{"formula": "Ag3BrS", "sg": "R3", "case": "substitutional Te on the S site (Te_S), on 1 of 7 sublattice sites", "xc": "PET-OMat-S (machine-learned potential)", "substitution energy [eV]": -0.01}
{"formula": "AsGaInP", "sg": "R3m", "case": "substitutional O on the P site (O_P) (next to 1 Ga and 3 In), on 1 of 8 sublattice sites", "xc": "DFT (LDA)", "remark": "doubtful: it includes the strain energy of another functional's geometry", "substitution energy [eV]": -1.66}
{"formula": "S3Se3Sn2Ti", "sg": "P3m1", "case": "substitutional Sb on the Sn site (Sb_Sn) (site 2 of 2), on 1 of 8 sublattice sites", "xc": "PBE+D3(BJ)", "remark": "doubtful", "substitution energy [eV]": 0.88}
{"formula": "WMo3Se2Te6", "sg": "P3m1", "case": "As substituting for Te (site 4 of 6), 1 in 18", "xc": "DFT (LDA)", "remark": "doubtful: it includes the strain energy of another functional's geometry", "substitution energy [eV]": 0.49}
{"formula": "CuPt-ordered GaAs0.5Sb0.5", "sg": "R3m", "case": "substitutional Si on the As site (Si_As), on 1 of 7 sublattice sites", "xc": "DFT-r2SCAN", "substitution energy [eV]": 1.17}
{"formula": "ordered Ge1.5Si1.5N4", "sg": "R3", "case": "substitutional Ga on the Si site (Ga_Si), on 1 of 6 sublattice sites", "xc": "DFT-PBE", "substitution energy [eV]": 2.66}
{"formula": "LiNRu", "sg": "P63mc", "case": "substitutional Mn on the Ru site (Mn_Ru), +1.6% biaxial strain in the (0001) plane (indexed on the ordered cell), 1 in 8", "xc": "DFT-PBEsol", "remark": "doubtful", "substitution energy [eV]": -0.55}
{"formula": "LaTe3", "case": "substitutional Sb on the Te site (Sb_Te) (4-fold site) in a sheet, on 1 of 24 sublattice sites", "xc": "DFT-PBEsol", "remark": "doubtful: a label or description may not fit the structure that was computed", "substitution energy [eV]": 0.28}
{"formula": "IrO4Ta", "sg": "Pmn21", "case": "substitutional vanadium on the Ta site, on 1 of 4 sublattice sites", "xc": "DFT-PBE", "remark": "doubtful: it includes the strain energy of another functional's geometry", "substitution energy [eV]": 0.85}
{"formula": "AlRe2", "sg": "I4/mmm", "case": "substitutional Ti on the Re site (Ti_Re), on 1 of 18 sublattice sites", "xc": "DFT-PBEsol", "substitution energy [eV]": -0.05}
{"formula": "NaTh3", "sg": "Pm-3m", "case": "substitutional Y on the Na site (Y_Na), on 1 of 8 sublattice sites", "xc": "DFT-r2SCAN", "substitution energy [eV]": -1.33}
{"formula": "Cr2O4Zn", "sg": "I41/amd", "case": "substitutional Cu on the Zn site (Cu_Zn), on 1 of 4 sublattice sites", "xc": "DFT-PBEsol", "substitution energy [eV]": 1.83}
{"formula": "W2Mo2S3Se5", "sg": "P3m1", "case": "In substituting for W (next to 6 Se), 1 in 6", "xc": "revPBE", "remark": "doubtful: it includes the strain energy of another functional's geometry", "substitution energy [eV]": 3.74}
{"formula": "WMoN2", "sg": "Pmm2", "case": "Sb substituting for W, 1 in 8", "xc": "DFT-PBEsol", "substitution energy [eV]": 3.18}
{"formula": "C15 Cu2Mg", "case": "substitutional Zn on the Cu site (Zn_Cu), on 1 of 16 sublattice sites", "xc": "SevenNet-l3i5 (machine-learned potential)", "substitution energy [eV]": -0.31}
{"formula": "TaSiC2", "sg": "P63mc", "case": "In substituting for Ta, 1 in 8", "xc": "MACE-MPA-0 (machine-learned potential)", "substitution energy [eV]": 1.76}